Calculated properties

With PBEsol + transition-state theory with r2SCAN vibrations, we obtain for YSi (Cmcm) (0.2 at.% excess Y) (remark: the same calculation in r2SCAN missed its lab check on diffusion in compounds; a lower path may exist) a diffusion activation energy Q of Y in the c direction at 300 °C (net atomic transport, not tracer) of 2.41 eV, a log10 D_Y (cm²/s) at 100 °C, ∥ c, net transport, not tracer of -35.7, a log10 D_Y (cm²/s) at 300 °C, ∥ c, net transport, not tracer of -24.4 and a log10 D_Y (cm²/s) at 400 °C, ∥ c, net transport, not tracer of -21.2.
With PBEsol + transition-state theory with r2SCAN vibrations, we obtain for hexagonal Al<sub>3</sub>Y (P6<sub>3</sub>/mmc, hexagonal) (Y-rich by 0.2 at.%) (remark: the same calculation in r2SCAN missed its lab check on diffusion in compounds; a lower path may exist) a diffusion activation energy Q of Y in the c direction at 300 °C (net atomic transport, not tracer) of 1.42 eV, a log10 D_Y (cm²/s) at 100 °C, ∥ c, net transport, not tracer of -23.8, a log10 D_Y (cm²/s) at 300 °C, ∥ c, net transport, not tracer of -17.1 and a log10 D_Y (cm²/s) at 400 °C, ∥ c, net transport, not tracer of -15.3.